{"formula": "vacuum-separated HfO₂ (010) slab containing 2 cation planes and constructed from the antipolar orthorhombic structure (space group Pbca)", "case": "indexed on a 10.0 × 5.2 × 5.0 Å cell, bare", "xc": "r2SCAN+rVV10", "remark": "not checked against measurements; the film left that phase as it relaxed, and what it became depends on the search; the k-mesh can miss a band edge", "ionisation potential averaged over the two faces [eV]": 8.37, "mean of the top- and bottom-surface EAs [eV]": 3.86, "calculated band gap Eg (counting any surface states) [eV]": 4.51}
{"formula": "a free-standing (100) film of 6 cation layers cut from tetragonal (P42/nmc) ZrO2", "case": "indexed on a 3.6 × 3.6 × 5.2 Å cell, bare", "xc": "r2SCAN+rVV10", "remark": "not checked against measurements; the film left that phase as it relaxed, and what it became depends on the search; the k-mesh can miss a band edge", "ionisation potential averaged over the two faces [eV]": 6.04, "mean of the top- and bottom-surface EAs [eV]": 2.02, "calculated band gap Eg (counting any surface states) [eV]": 4.02}
{"formula": "a free-standing (112) film of 16 cation layers cut from tetragonal (P42/nmc) Hf0.5Zr0.5O2", "case": "indexed on a 3.6 × 3.6 × 5.2 Å cell, Hf and Zr in alternate planes, bare", "xc": "one-shot HSE06 on r2SCAN+rVV10 orbitals and geometries", "remark": "this method missed its lab check; it may have no barrier to the lower form; only metastable; the k-mesh can miss a band edge", "average bulk-referenced IP of the two surfaces [eV]": 7.96}
{"formula": "substrate-free film of 12 cation planes cut parallel to (110) from a halite-type ZnO crystal (Fm-3m)", "case": "bare", "xc": "one-shot HSE06 on r2SCAN+rVV10 orbitals and geometries", "remark": "this method missed its lab check; the k-mesh can miss a band edge", "average bulk-referenced IP of the two surfaces [eV]": 6.67}